Computed values

Zn₂SiO₄ in non-crystalline form, reaction Si-O + H2 → Si-H + H-O of one molecule with one Si-O bond, at one 1.6 Å bond picked for a low transition state, with the attacked Si bonded to 4 O, and the leaving O to 1 Si and 1 Zn at an angle of 109° to the bond | r2SCAN on r2SCAN+rVV10 geometries (remark: barely checked against measurements; a learned potential made the glass; probably about 0.2 eV too low, to judge by coupled cluster on molecules; the search is unsure in glasses with a metal; reducing the cations instead may be far more favourable; the highest of 2 saddles; includes the molecule's move from another atom, where it may react more easily; a higher saddle may lie on the way) | E_act with respect to the molecule's most favorable state next to the bond: 1.23 eV
monoclinic HfO2(001) between TaN(001) electrodes, N atom (bonded to 3 Ta at 2.06 to 2.68 Å and 2 Hf at 2.10 to 2.15 Å; 0.8 Å from the defect's centre; 1.5 Å into the monoclinic HfO2(001) from the electrode's outer plane) at an O vacancy (1.9 Å into the monoclinic HfO2(001) from the electrode's outer plane) in a stack | r2SCAN ΔSCF (remark: atoms' shifts narrowly missed their lab check; one small model of the interface; the stack has a lower, rebuilt form; atoms move off their sites) | N 1s BE (vs. EF, calibrated to one measured line): 397.05 eV | ΔBE of N 1s (reference: mean line inside the electrode, defect absent): -0.66 eV
GaN:Ti (P63mc, [Ti] = 2.7×10²¹ cm⁻³, 6.25% of Ga sites), periodic array of neutral dopants, at the undoped r2SCAN lattice, site symmetry m, no spin-orbit coupling | LAK on r2SCAN geometries (remark: not checked against measurements; another form is close in energy, and other methods may prefer it; dopant states pin the Fermi level, so the carrier count is an estimate) | cell volume times rms matrix element of the dopant potential between conduction states separated by 0.61 Å⁻¹ and lying 1.21 eV from the band edge: 32 eV Å³
AlMo₃ (Pm3̄n), dissolved Cu, rich limits set by the pure elements or spontaneous vacancies, ignoring other compounds | PBEsol on r2SCAN geometries (remark: the same calculation in r2SCAN missed its lab check; this route is in doubt) | activation energy for Mo-vacancy-mediated diffusion at equilibrium under Mo-rich conditions, referenced to the most stable site: 7.16 eV | activation energy for Mo-vacancy-mediated diffusion at equilibrium under Al-rich conditions, referenced to the most stable site: 5.57 eV
H atom adsorbed on Ir(211) at a Si precoverage of 3.7 nm⁻², 1.09 nm² cell | rev-vdW-DF2 | net atoms-in-molecules (AIM) charge of the adsorbate: -0.14 e | adsorption-induced work function change: -0.01 eV | highest harmonic vibrational frequency of the adsorbate: 1391 1/cm
gas-phase dissociative ionization e⁻ + ScPhCl2 → ScPhCl⁺ + Cl + 2 e⁻ | B2GP-PLYP-D3(BJ)//ωB97X-D3(BJ) (remark: not checked against measurements) | reaction threshold energy from thermochemistry at 0 K: 11.41 eV
reactant complex of the gas-phase abstraction Mo((CH3)3CN)2Cl2 + CH3 → Mo((CH3)3CN)2Cl + CH3Cl, doublet | PW6B95-D3(BJ)//ωB97X-D3(BJ) (remark: not checked against measurements) | ΔH_298 with respect to the isolated reactants: -8.8 kJ/mol
tetragonal magnesium difluoride, calcium atom occupying a magnesium lattice site (Ca_Mg), with the pure elements as reservoirs | rev-vdW-DF2 with HSE06 band edges (remark: not checked against measurements) | energy of defect formation with the Fermi level at the gap centre: -0.33 eV | favored charge state for the Fermi level at the gap center: 0.00 e
atomic O adsorbed on Rh(211) precovered with 7.9 O per nm², 1.78 nm² cell | rev-vdW-DF2 (remark: this method missed its lab check on clean surfaces; the layer rearranges into a higher form than its reference, and a lower one may exist) | formation energy (reference species: H₂O(g), H₂(g)): 0.97 eV
ordered Mg₀.₅Zn₀.₅Se (P4̄m2), fluorine atom occupying a selenium lattice site (F_Se), an ordered alloy | DD-RSH-CAM | nearest-neighbor F-Mg distance (charge state +1): 1.89 Å | fluorine displacement from the lattice site in the +1 charge state: 0.86 Å | nearest-neighbor F-Mg distance (charge state -1): 1.85 Å | fluorine displacement from the lattice site in the -1 charge state: 1.38 Å
clean CoSi₂(111) surface with Si–Co–Si trilayer termination, C atom (bonded to O and Co, and to Co of the surface) of intact adsorbed Co2(CO)8, coverage 0.91 per nm² | r2SCAN ΔSCF on r2SCAN+rVV10 geometries (remark: its lab check passed, but had no case like this; at best metastable, as a reacted form is lower) | C 1s binding energy (referenced to the Fermi level, calibrated to one measured line): 284.98 eV
ordered Hf₀.₅Zr₀.₅O₂ (Pc), complex formed by the hydrogen interstitial and a tungsten atom occupying a hafnium lattice site (Hᵢ–W_Hf), net spin 2 μB at charge +1 and 1 μB at charge 0, in a metastable form at charge 0 | DD-r2SCAN (remark: a lower electronic state was found; the host also self-traps holes; such values missed their lab check) | full width at half maximum of the emission band at 0 K for hole capture at charge 0: 0.51 eV
w-aluminium nitride, molybdenum atom occupying an aluminum lattice site (Mo_Al), net spin 0 μB at charge +3 and 1 μB at charge +2 | DD-r2SCAN (remark: such barriers missed their lab check, and real ones can be far lower) | Eb,p (classical, CC diagram, q = +2 before capture): 0.09 eV | non-radiative hole-capture barrier by Marcus theory, starting from charge state +2: 0.09 eV
hafnium(III) nitride (HfN) (Fm3̄m), free-standing 1.35 nm thick (100) film, 6 atomic layers, 300 K, current along [011], by projection on atomic spheres | r²SCAN | layer-resolved ballistic conductance fraction (layer 1 from the top, mixed Hf–N plane): 14.7 % | layer-resolved ballistic conductance fraction (layer 2 from the top, mixed Hf–N plane): 20.0 % | layer-resolved ballistic conductance fraction (layer 3 from the top, mixed Hf–N plane): 15.3 %
O vacancy with added N near the interface of SiO₂ on Si₀.₇₅Ge₀.₂₅(001) strained to Si, 0.3 Å into the Si0.75Ge0.25 from interface 1 | HISS (remark: one site in one model; a metastable level in HSE06; the defect moves or rebonds away from this site; the same calculation in HSE06 missed its lab check) | thermodynamic charge transition level ε(+1/0) referenced to the Si₀.₇₅Ge₀.₂₅ valence band maximum: 0.38 eV
bare tetragonal SrTiO3(001), SrO-ended, ordered monolayer of the alcohol C10H5F17O (R-OH → RO* + H*, R = 1H,1H,2H,2H-perfluorodecyl, H* on a surface anion), 3.3 molecules per nm², 1 per cell | rev-vdW-DF2 (remark: this kind of calculation missed its lab check; such tilts were far too large) | θ_tilt of the chains (vs surface normal): 40 degrees
otherwise H-terminated Si(001)-2×1, band of the antisymmetric Ge-H stretch of GeH3 bonded to Si (2 modes per cell) at the reacting site after the step Ge2H6(g) → GeH3* + GeH3* (at the two atoms of one dimer (bare Si and bare Sn)), 2.4 nm² cell | GGA-PBEsol (remark: the product may have lower forms) | intensity-weighted average harmonic wavenumber: 2080 1/cm
Si2N2O on Si(001), Si dangling bond (backed by three Si, a centre of the Pb family) near the interface, 0.8 Å into the Si from interface 1, total charge 0, reaction: Si• + H2 → Si-H + H | HISS (remark: one path at one site in one model; an end point may not be fully relaxed; the same calculation in HSE06 missed its lab check) | ΔE of reaction, isolated reactants to isolated products: 1.21 eV
cubic lanthanum sesquioxide (Ia3̄), hydrogen atom occupying an oxygen lattice site (H_O) | r2SCAN with HSE06 band edges (remark: a further charge may be stable; this method missed its lab check) | maximum stable charge state, q_max: 1 e | lowest thermodynamically stable charge state: 0.00 e
H/Ge(100)-(2×1) with H-Ge-Ge-H dimers, etch step (*Ge)2(*GeH)GeH + N2O(g) → (*Ge)2GeH-O-*GeH + N2(g) (N2O inserting O into the Ge-Ge dimer bond), 1.28 nm² cell | r2SCAN+rVV10 (remark: its k-points omit Γ, so the gap may be too wide) | slab valence band maximum (VBM) including surface states, relative to vacuum, before reaction: -4.92 eV | LUMO level of the slab before the etch step (E_vac = 0): -3.54 eV | highest occupied energy level of the slab relative to vacuum after the reaction step and removal of any gaseous product: -5.03 eV
N vacancy in the near-interface region of Si₃N₄ on polar-face Al₀.₂₅Ga₀.₇₅N, 5.5 Å into the amorphous Si3N4 from interface 1, the metal face, (0001), of Al0.25Ga0.75N against Si3N4, at a site bonded to 3 Si | HSE (remark: one site in one model; a metastable level; the defect moves or rebonds away from this site; this method missed its lab check; includes rebonding) | vertical charge transition level above the Al₀.₂₅Ga₀.₇₅N VBM (charge 0 → +1): 0.72 eV | Franck-Condon shift in the final state of the 0 → +1 charge transition: 2.49 eV | configuration-coordinate difference ΔQ between the +1 and 0 charge states: 7.8 amu^½ Å
reaction Al(Cp)* → Al* + (Cp)* on Al/Cu-terminated η2-CuAl(001) (axes b < c < a) | harmonic transition-state theory on optB88-vdW//rev-vdW-DF2 (remark: the same calculation in rev-vdW-DF2 missed its lab check on barriers; only an estimate, as no saddle converged) | log10 of the forward rate coefficient in s⁻¹ at 200 °C: 11.7 | log10 of the forward rate coefficient in s⁻¹ at 300 °C: 11.7 | log10 of the forward rate coefficient in s⁻¹ at 400 °C: 11.7 | log10(k_rev/s⁻¹) at 300 °C, per site at unit coverages: 7.7 | log10 of the fraction of gas-phase collisions with the surface that lead to reaction at 300 °C: 0.0
HfSiO₄ in non-crystalline form, reaction Si-O + HBr → Si-Br + H-O of one molecule with one Si-O bond, mean over 3 typical bonds | r2SCAN+rVV10 (remark: this method missed its lab check on reaction energies; a learned potential made the glass; the search is unsure in glasses with a metal; many such bonds gave no path; at some sites the attacked bond doesn't fully break) | energy change on reaction, starting from the free gas and the gas-free glass (negative when favoured): 1.02 eV
amorphous InGaZnO_x (In/Ga/Zn molar ratio 3/2/1), O atom (bonded to 2 In, 1 Ga and 1 Zn; to 2 In and 1 Ga without the defect; 3.28 Å from the defect) at an O vacancy (charge 0; the missing O was bonded to 2 In, 1 Ga and 1 Zn; nearest metals Zn at 1.5 Å, Ga at 1.7 Å, In at 2.2 Å, In at 2.7 Å and In at 3.2 Å) | r²SCAN (remark: not checked against measurements; a learned potential made the glass; with the core hole its sign may differ) | O 1s XPS binding energy shift (initial-state approximation) referenced to the mean of all O sites in the defect-free film: 0.43 eV | initial-state contribution to the O 1s binding energy shift, referenced to the same atom with no defect present: 0.07 eV